Simulation summary

Task: estimate the LDA on r2SCAN+rVV10 geometries result for Si on the Zn site at the 180° domain boundary on the (21-30) plane in wurtzite ZnO (an IDB* with a kink every 2½ cells, whose step moves those kinks, charge +2, one defect per 89 Å² of wall) (remark: not checked against measurements; uncorrected for its images' field, which can attract the wall).
Answer: migration barrier for the domain-wall step through the defect, easier direction 0.738 eV, domain-wall step barrier through the defect, harder direction 0.747 eV, ΔE_barrier for the DW to pass the defect, overall, easier direction 0.738 eV and overall activation energy for the domain wall to cross the defect, harder direction 0.864 eV

Q: What does PBE0-D3(BJ) give for gaseous PMe2(OtBu)?
A: The μ is 0.31 D, the ε_HOMO is -6.24 eV, the calculated HOMO-LUMO separation is 6.08 eV, the ZPE is 528.8 kJ/mol, the standard molar entropy at 298 K is 426 J/(mol K) and the strongest infrared absorption peak, harmonic wavenumber is 990 cm-1.

Q: What does r2SCAN ΔSCF give for a Ga atom (neighbours O at 1.84, 1.84 and 1.84 Å; H at 1.65 Å; nearest metal Zn at 2.87 Å; 1.65 Å from the defect) at an O vacancy holding one H (charge -1; as H on metal; the missing O was bonded to 1 In, 1 Ga and 1 Zn; nearest metals Ga at 1.8 Å, Zn at 2.1 Å, In at 2.3 Å, Zn at 2.9 Å and Zn at 3.2 Å) in low-density amorphous InGaZnO4 (5.24 g/cm³) (remark: not checked against measurements; a learned potential made the glass; it may ionize in a larger cell; metals trap two of the electrons, and in HSE06 such forms are almost never as stable as charge +1; without the cell's charged background, about 0.2 eV higher per unit of positive charge)?
A: The Ga 2p BE shift vs. mean Ga BE of the defect-free film is 0.14 eV.

Q: What does PBEsol + transition-state theory with r2SCAN vibrations give for RhSi in #62 (0.2 at.% excess Rh) (remark: the same calculation in r2SCAN missed its lab check on diffusion in compounds; a lower path may exist)?
A: The Ea(Si, ∥ c, 300 °C) for net transport, non-tracer is 1.80 eV, the log10 of the mass-transport (non-tracer) diffusion coefficient of Si along the c axis in cm²/s at 100 °C is -29.6, the log10 of the mass-transport (non-tracer) diffusion coefficient of Si along the c axis in cm²/s at 300 °C is -21.1 and the log10 of the mass-transport (non-tracer) diffusion coefficient of Si along the c axis in cm²/s at 400 °C is -18.8.

Task: estimate the BEEF-vdW on rescaled rev-vdW-DF2 geometries result for subsurface H_i in CuAl2(001) (θ phase, Al termination) (the most weakly bound atom of an adsorbed layer of 9.6 H atoms/nm² (7 per cell), with the others left on the surface, most stable site up to 2.15 Å deep) (remark: the same calculation in rev-vdW-DF2 missed its lab check on pure metals).
Answer: energy relative to adsorbed H 0.36 eV

Task: estimate the CCSD(T)//ωB97X-D3(BJ) result for gaseous Zr(NMe2)(OH) (name: (dimethylamido)(hydroxo)zirconium) (remark: not checked against measurements).
Answer: first VDE of the corresponding monoanion 0.70 eV

Task: estimate the B2GP-PLYP-D3(BJ)//ωB97X-D3(BJ) result for the gas-phase dissociative electron attachment e⁻ + MoCl2(NCMe) → MoCl(NCMe) + Cl⁻ (NCMe: acetonitrile) (remark: not checked against measurements; a ground state's spin is unsure).
Answer: thermodynamic threshold (T = 0 K) 0.85 eV

Task: estimate the RPBE//r2SCAN+rVV10 result for the reaction Ge-H* + MoO2Cl2 → Ge-MoO2Cl* + HCl (ligand exchange on a hydrogen-ended surface) on Ge(111) surface with every top-layer Ge atom singly H-terminated (1.25 nm² cell) (remark: not checked against measurements).
Answer: reactant adsorption energy (negative if bound) 0.27 eV, energy of reaction between isolated reactants and isolated products 0.82 eV, pre-desorption reaction energy, from separated reactants to adsorbed products 1.20 eV and product desorption energy -0.38 eV

Q: What does CCSD(T)//ωB97X-D3(BJ) give for the gas-phase dissociative electron attachment e⁻ + Hf(NH2)2(NMe2) → Hf(NH2)(NMe2) + NH2⁻ (remark: not checked against measurements)?
A: The thermodynamic threshold (T = 0 K) is 3.44 eV.

Q: What does B2GP-PLYP-D3(BJ)//ωB97X-D3(BJ) give for the gas-phase ion-pair formation e⁻ + In(C5Me5)Me2 → InMe2⁺ + C5Me5⁻ + e⁻ (remark: not checked against measurements)?
A: The thermodynamic threshold (T = 0 K) is 6.95 eV.

Task: estimate the dielectric-dependent range-separated hybrid r2SCAN result for Zr adatom on a freestanding 2H-WS2 monolayer (remark: the same atoms are lower as another defect; a charge is only barely stable; such values missed their lab check).
Answer: acceptor level (0/1−) above Ev 2.84 eV, acceptor level (0/1−) below Ec 0.09 eV and CTL (0/-1) w.r.t. vacuum -3.59 eV

Q: What does rev-vdW-DF2 give for CH3O on Pt(111) (1.29 nm² cell)?
A: The eΦ at an adsorbate coverage of 9.3 per nm² is 4.49 eV, the layer-averaged Bader charge of the adsorbates at a surface density of 9.3 nm⁻² is -0.35 e, the eΦ at an adsorbate coverage of 10.1 per nm² is 4.49 eV, the layer-averaged Bader charge of the adsorbates at a surface density of 10.1 nm⁻² is -0.34 e, the eΦ at an adsorbate coverage of 10.9 per nm² is 4.46 eV and the layer-averaged Bader charge of the adsorbates at a surface density of 10.9 nm⁻² is -0.35 e.

Q: What does DFT (PBEsol) give for Au diffusion along the Σ9 (221)[1-10] symmetric tilt grain boundary in fcc Cu (remark: the same calculation in r2SCAN missed its lab check)?
A: The Q = E_f + Em along [11-4] (E_f = 0 if no defect must form) is 1.15 eV.

Task: estimate the r2SCAN + T-matrix and Boltzmann transport result for a P substitutional on O (P_O) in wurtzite BeO (neutral, 1 unpaired electron, 1e20 defects/cm³, 300 K, relaxation-time approximation) (remark: this method missed its lab check; leaves out scattering by the defect's spin or reorientation; the change in the bonds probably reaches beyond the atoms calculated).
Answer: frequency below which phonons contribute 50% of κL 10 THz and MFP below which phonons contribute 50% of the lattice thermal conductivity 37 nm

Task: estimate the r2SCAN+rVV10//rev-vdW-DF2 result for CH2* dissociation to CH* and H* on C54-phase TiSi2(131) with mixed Si/Ti termination (indexed with a < b < c) (remark: not checked against measurements).
Answer: surface reaction energy ΔE, each adsorbate in its own cell 0.13 eV

Task: estimate the PBEsol ΔSCF on r2SCAN+rVV10 geometries result for a surface Hf atom (bonded to 6 O, and to O of the adsorbate; 1.1 Å below the adsorbate-free surface's top heavy atom) beside the adsorbed product of the step O-H* + MoO2Cl2 → O-MoO2Cl* + HCl on (001)-oriented monoclinic HfO2 after surface hydroxylation (7.6 × 10¹⁴ OH/cm² in bridging sites) (coverage 0.95 per nm²) (remark: its lab check passed, but had no case like this; its calibration, in a metal, may not carry over; the product may have lower forms; less sure for a transition metal in a compound).
Answer: Hf 4f7/2 core-electron binding energy (CEBE) from the adsorbate-free substrate's vacuum level on a scale anchored to one measured line 20.87 eV

Task: estimate the ωB97M-V//ωB97X-D3(BJ) result for the gas-phase dissociation SiCl3(StBu)⁻ (in loosely held pieces) → SiCl2(StBu) + Cl⁻ (remark: not checked against measurements).
Answer: energy change on dissociation at 0 K 2.20 eV

Q: What does HSE06 on r2SCAN+rVV10 geometries give for antipolar orthorhombic (Pbca) ZrO2 doped with 6.25 cat.% Al, charge-compensated by oxygen vacancies on 1.56% of the O sites (clamped to the polar phase's (111) plane at +2% biaxial strain, in its own lowest orientation, one quasi-random Zr30Al2O63 cell) (remark: not checked against measurements; the polar phase is strongly distorted)?
A: The ΔE_HOMO relative to the polar Pca2_1 film, aligned at the anions is 0.02 eV and the conduction-band offset relative to the polar Pca21 film (anion-aligned) is 0.10 eV.

Q: What does ωB97M-V//r2SCAN+rVV10 give for tris(N,N'-diisopropylformamidinato)indium adsorbed on α-cristobalite SiO2(101) with 4.9 single silanols per nm² (coverage 0.61 per nm², intact) (remark: the same calculation in r2SCAN+rVV10 missed its lab check)?
A: The adsorption energy E_ads (negative = exothermic) is -1.18 eV.

Q: What does B2GP-PLYP-D3(BJ)//ωB97X-D3(BJ) give for the gas-phase dissociative electron attachment e⁻ + BCl(NH2) → BCl⁻ + NH2 (remark: not checked against measurements)?
A: The thermodynamic threshold (T = 0 K) is 4.21 eV.

Task: estimate the rev-vdW-DF2//r2SCAN+rVV10 result for the reaction Mg(OH)* + Cl* → Mg vacancy + MgCl(OH)(g) at a top Mg atom (originally bonded to 5 Cl) on MgCl2(10-14) (1.56 nm² cell) (remark: not checked against measurements).
Answer: desorption energy (E_des) of the etch product 3.87 eV

Q: What does harmonic transition-state theory on r2SCAN+rVV10//rev-vdW-DF2 give for the reaction HCOOH* → HCO* + OH* on Ru(10-15) precovered with 0.6 cymene per nm² (1.69 nm² cell, cymene: p-cymene) (remark: the same calculation in rev-vdW-DF2 missed its lab check on clean surfaces' barriers; the search may have missed a lower arrangement of the layer; any barrier to entering the layer is left out)?
A: The log10 of the reactive sticking probability at 300 °C, assuming no blocking by the layer is 0.0.

Q: What does HSE06 ΔSCF on r2SCAN geometries give for a Ga-site vacancy (V_Ga) in beta-Ga2O3 in #12 (charge -3, on the Ga site with 4 O at 1.84 to 1.87 Å, atom: O with 3 Ga at 1.89 to 1.94 Å, 2.0 Å from the defect) (remark: such values missed their lab check)?
A: The O 1s binding energy shift with respect to the corresponding site in the pristine bulk is -2.18 eV and the ΔEB(O 1s) relative to the perfect-crystal O site average is -2.08 eV.

Q: What does DFT-LDA give for polar orthorhombic (space group No. 29) ZrO2 co-substituted with Gd (3.12% of cation sites) and Sc (3.12% of cation sites) plus compensating O-site vacancies (1.56% of O sites) (stress-free, one quasi-random Zr30GdScO63 cell) (remark: not checked against measurements)?
A: The orientationally averaged ε∞ is 5.42.